formula & system & theory & remark & stable charge q for E$_F$ at the VBM of orthorhombic HfO$_2$ [e] & stable charge state (E$_F$ at CBM of orthorhombic HfO$_2$) [e] \\
\hline
V_O–2H complex near the o-HfO$_2$(100)/a-SiO$_2$ interface & offset 0.3 Å from interface no. 1 toward the interior of the orthorhombic HfO$_2$ & HISS & one site in one model; shallow levels aren't counted; the passivant doesn't stay bonded at the defect; includes a wider rearrangement of the stack; its depth differs with its charge & 4 & 0.00 \\
an O vacancy near the interface of orthorhombic HfO2(100) on amorphous Al2O3 & 1.3 Å into the amorphous Al2O3 from interface 1, at a site bonded to 3 Al & HSE06 hybrid DFT & one site in one model; shallow levels aren't counted; includes a wider rearrangement of the stack; a lower structure may be missing & 2 & 0.00 \\